Simulation summary

G₀W₀@r²SCAN, with spin-orbit coupling where it matters, at 300 K predicts that As₂CdSi (space group P4̄2c) (start: r²SCAN, carriers: holes) has a G0W0 hole density-of-states effective mass of 0.30 m_0.
G₀W₀@r²SCAN, with spin-orbit coupling where it matters, at 300 K gives AsBa₂In₄P₃ (space group P3m1) (start: r²SCAN, carriers: holes) a G0W0 hole density-of-states effective mass of 0.21 m_0.
G₀W₀@r²SCAN, with spin-orbit coupling where it matters, at 300 K predicts that Ca₃HfLaO₁₄Ta₃ (space group R3̄m) (start: r²SCAN, carriers: holes) has a G0W0 hole density-of-states effective mass of 2.74 m_0.
G₀W₀@r²SCAN, with spin-orbit coupling where it matters, at 300 K predicts that AsIn₂PSr (space group P6₃mc) (start: r²SCAN, carriers: holes) has a G0W0 hole density-of-states effective mass of 0.27 m_0.